First-principles data

Calculations on a sheet of MoTe2 with LAK yield an electron affinity of 3.82 eV.